- clean Ru(10-10) single-crystal surface, ordered monolayer of the thiol C12H26S (R-SH → RS* + ½ H2, R = dodecyl), areal density 3.49 nm⁻², 2-molecule supercell: optB88-vdW on rev-vdW-DF2 geometries (remark: this kind of calculation missed its lab check; such changes were mostly too negative; noisy by about 0.05 eV) change in work function on coating -1.38 eV
- clean Al(111) single-crystal surface, ordered monolayer of the thiol C6H6S (R-SH → RS* + ½ H2, R = phenyl), areal density 4.84 nm⁻², 2-molecule supercell: BEEF-vdW on rev-vdW-DF2 geometries (remark: this kind of calculation missed its lab check; such changes were mostly too negative; a thicker slab binds a little more weakly) change in work function on coating -0.73 eV
- bare tetragonal SrTiO3(001), SrO-ended, ordered monolayer of the alcohol C8H18O (R-OH → RO* + H*, R = octyl, H* on a surface anion), areal density 4.95 nm⁻², 3-molecule supercell: optB88-vdW on rev-vdW-DF2 geometries (remark: this kind of calculation missed its lab check; such changes were mostly too negative) change in work function on coating (the step in the vacuum level, with no band bending) 1.89 eV
- bare RuO2(110), ordered monolayer of the amine C4H11N (R-NH2 → RNH2*, R = butyl), 2.55 molecules per nm², 1 per cell: BEEF-vdW on rev-vdW-DF2 geometries (remark: this kind of calculation missed its lab check; r2SCAN+rVV10's magnetism here may be an artefact; such changes were mostly too negative; without spin, though the layer may be magnetic) change in work function on coating -1.77 eV
- bare Ag(111), ordered monolayer of the phosphonic acid C4H11O3P (R-PO(OH)2 → RPO3* + H2, R = butyl), 3.97 molecules per nm², 2 per cell: rev-vdW-DF2 (remark: this kind of calculation missed its lab check; such changes were mostly too negative) change in work function on coating 0.52 eV
- clean Cu(100) single-crystal surface, ordered monolayer of the phosphonic acid C12H11O3P (R-PO(OH)2 → RPO3H* + ½ H2, R = biphenyl-4-yl), areal density 3.94 nm⁻², 2-molecule supercell: optB88-vdW on rev-vdW-DF2 geometries (remark: this kind of calculation missed its lab check; such changes were mostly too negative; noisy by about 0.05 eV) change in work function on coating -1.33 eV
- uncoated rutile-phase TiO2(110), ordered monolayer of the thiol C11H24OS (R-SH → RS* + H*, R = 11-hydroxyundecyl, H* on a surface anion), areal density 3.49 nm⁻², 2-molecule supercell: optB88-vdW on rev-vdW-DF2 geometries (remark: this kind of calculation missed its lab check; sensitive to the slab's thickness; such changes were mostly too negative; protons moved, so the layer isn't quite the equation's product) change in work function on coating (the step in the vacuum level, with no band bending) -1.36 eV
- clean Rh(111) single-crystal surface, ordered monolayer of the carboxylic acid C11H5F17O2 (R-COOH → RCOO* + ½ H2, R = 1H,1H,2H,2H-perfluorodecyl), areal density 2.68 nm⁻², 1-molecule supercell: rev-vdW-DF2 (remark: this kind of calculation missed its lab check; such changes were mostly too negative) change in work function on coating -0.84 eV
- clean (10-10) facet of GaN, ordered monolayer of the sulfonic acid C12H26O3S (R-SO3H → RSO3* + H*, R = dodecyl, H* on a surface anion), areal density 2.43 nm⁻², 2-molecule supercell: r²SCAN+rVV10 on rev-vdW-DF2 geometries (remark: this kind of calculation missed its lab check; such changes were mostly too negative) change in work function on coating (the step in the vacuum level, with no band bending) -0.42 eV
- clean Au(111) single-crystal surface, ordered monolayer of the carboxylic acid C7H6O2 (R-COOH → RCOO* + ½ H2, R = phenyl), areal density 3.43 nm⁻², 1-molecule supercell: BEEF-vdW on rev-vdW-DF2 geometries (remark: this kind of calculation missed its lab check; such changes were mostly too negative; without the herringbone reconstruction) change in work function on coating -0.77 eV
- clean Ir(111) single-crystal surface, ordered monolayer of the thiol C7H8S (R-SH → RS* + ½ H2, R = benzyl), areal density 3.93 nm⁻², 2-molecule supercell: r²SCAN+rVV10 on rev-vdW-DF2 geometries (remark: this kind of calculation missed its lab check; such changes were mostly too negative) change in work function on coating -1.88 eV
- bare Pt(111), ordered monolayer of the thiol C12H23F3S (R-SH → RS* + ½ H2, R = 12,12,12-trifluorododecyl), 4.28 molecules per nm², 2 per cell: BEEF-vdW on rev-vdW-DF2 geometries (remark: this kind of calculation missed its lab check; such changes were mostly too negative) change in work function on coating -0.31 eV
- bare WC(0001), ending in W, ordered monolayer of the carboxylic acid C19H38O2 (R-COOH → RCOO* + ½ H2, R = octadecyl), areal density 4.55 nm⁻², 1-molecule supercell: r²SCAN+rVV10 on rev-vdW-DF2 geometries (remark: this kind of calculation missed its lab check; such changes were mostly too negative; a carboxylate has bent over, and binds through its carbon too) change in work function on coating -0.73 eV
- clean Ni(111) single-crystal surface, ordered monolayer of the alkyne C10H18 (R-C≡CH → RCC* + ½ H2, R = octyl), areal density 5.5 nm⁻², 2-molecule supercell: BEEF-vdW on rev-vdW-DF2 geometries (remark: this kind of calculation missed its lab check; such changes were mostly too negative) change in work function on coating -1.32 eV